DFT results

| Formula | System | Functional | Remark | Result |
|---|---|---|---|---|
| a-InGaZnO4 model prepared by cooling at 270 K/ps | In atom (bonded to 6 O at 2.04 to 2.56 Å), defect-free, quenched sample 2 | HSE06 on r2SCAN geometries | such values missed their lab check, which had only other elements; a learned potential made the glass | nuclear quadrupole interaction constant C_Q(¹¹⁵In) -358 MHz |
| C at the Σ3 (111)[1-10] STGB in bcc Mo | interstitial, 5.82 solute atoms per nm² | LAK + Landauer transport | the same calculation in r2SCAN missed its lab check on pure metals' clean boundaries; may not be converged | Δγ_GB (specific resistance change from the clean GB) 0.394 fΩ m²; area-normalized resistance 1.20 fΩ m²; mean electron reflection probability 58.2 %; area-normalised Landauer conductance, G/A 0.4851 ×10¹⁵ S/m² |
| rearranged form of amorphous SiO2 with OH, after adsorbing 1.4 HF per nm² | removal of one surface atom as H2O(g), 1.45 nm² cell | r2SCAN+rVV10 | not checked against measurements; a rebuilt layer, which a real surface needn't reach; an upper bound; one patch of a glass that a learned potential made | energy of removal at the most favourable site found, using surface ligands where any are needed 0.86 eV |
| cyclo[C(CHC)CHCCHCHCH]_ad + O_ad → cyclo[C(CHC)CCCHCHCH]_ad + OH_ad on the (0001) surface of Ru | - | optB88-vdW//rev-vdW-DF2 | not checked against measurements | ΔE of reaction with adsorbates at infinite separation 0.81 eV |
| H2O adsorbed on hydroxylated monoclinic HfO2(001) with 7.6 × 10¹⁴ bridging OH per cm² | coverage 0.95 per nm², intact | r2SCAN+rVV10 | - | E_def,surf 0.36 eV; adsorbate distortion energy 0.02 eV; adsorbate-surface interaction energy relative to the deformed fragments -1.39 eV; nonlocal dispersion contribution to the adsorption energy -0.16 eV; ZPE change on adsorption 0.13 eV; highest adsorbate harmonic frequency 3633 cm⁻¹ |
| W(C2H4)Br4(ads) → WBr4(ads) + C2H4(ads) on W(110) | - | harmonic transition-state theory on optB88-vdW//rev-vdW-DF2 | the same calculation in rev-vdW-DF2 missed its lab check on barriers; only an estimate, as no saddle converged; a reactant or product has no intact minimum | log10 of the reverse rate constant in s⁻¹ at 300 °C, per site at unit coverages 3.2 |
| silicon (100) surface (2×1) whose dimers each carry one hydrogen atom and one OH group, with all the groups on the same side of the row | C atom (bonded to 3 H and Al; one of 2 alike) of intact adsorbed AlHMe2, coverage 0.85 per nm² | PBEsol ΔSCF on r2SCAN+rVV10 geometries | not checked against measurements | core-level C 1s binding-energy shift (relative to C bonded to 3 H and Al in gaseous AlHMe2) -2.36 eV |